First-principles data

## CuGa12Al6 in R-3
DFT-r2SCAN results
ε_2^inter(0.5 eV): 229
ε_2^inter(0.75 eV): 128
ε_2^inter(1 eV): 93
ε_2^inter(1.25 eV): 75
ε_2^inter(1.5 eV): 51
ε_2^inter(2 eV): 29

## Hf₄Ni₃Al₁₆ in P4/mmm, #123
DFT-r2SCAN results
ε_2^inter(0.5 eV): 94
ε_2^inter(0.75 eV): 56
ε_2^inter(1 eV): 36
ε_2^inter(1.25 eV): 31
ε_2^inter(1.5 eV): 27
ε_2^inter(2 eV): 21

## Pd2AlSn4 in R-3m
DFT-r2SCAN results
ε_2^inter(3 eV): 12
ε_2^inter(5 eV): 5.9

## Sr₂Ag₅In₄ in Fmmm, #69
DFT-r2SCAN results
ε_2^inter(0.5 eV): 55
ε_2^inter(0.75 eV): 64
ε_2^inter(1 eV): 49
ε_2^inter(1.25 eV): 31
ε_2^inter(1.5 eV): 26
ε_2^inter(2 eV): 17

## MgAu₅Al in P4/mmm, #123
DFT-r2SCAN results
ε_2^inter(3 eV): 6.0
ε_2^inter(5 eV): 4.0

## WMo in Cmmm
DFT-r2SCAN results
ε_2^inter(0.5 eV): 19
ε_2^inter(0.75 eV): 24
ε_2^inter(1 eV): 20
ε_2^inter(1.25 eV): 17
ε_2^inter(1.5 eV): 20
ε_2^inter(2 eV): 29

## HfZrFe₄ in F-43m, #216
DFT-r2SCAN results
ε_2^inter(0.5 eV): 22
ε_2^inter(0.75 eV): 28
ε_2^inter(1 eV): 42
ε_2^inter(1.25 eV): 33
ε_2^inter(1.5 eV): 35
ε_2^inter(2 eV): 30

## Y₂NiGe₆ in Amm2, #38
DFT-r2SCAN results
ε_2^inter(3 eV): 16
ε_2^inter(5 eV): 10